magnesium bismuthate (I4/m); r2SCAN meta-GGA (remark: with most of the surface rearranged); area-averaged γ of the equilibrium crystal shape (ECS): 0.68 J/m²; largest {hkl} Wulff area fraction: 32 %; flatness of the equilibrium crystal habit: 1; elongation of the Wulff polyhedron: 1.63; sphericity of the Wulff shape: 0.91; E_f of a 5 nm nanoparticle: -1.215 eV/atom
rocksalt strontium selenide (Fm-3m); r2SCAN+rVV10; area-averaged γ of the equilibrium crystal shape (ECS): 0.51 J/m²; largest {hkl} Wulff area fraction: 100 %; flatness of the equilibrium crystal habit: 1; elongation of the Wulff polyhedron: 1; sphericity of the Wulff shape: 0.81; E_f of a 5 nm nanoparticle: -2.242 eV/atom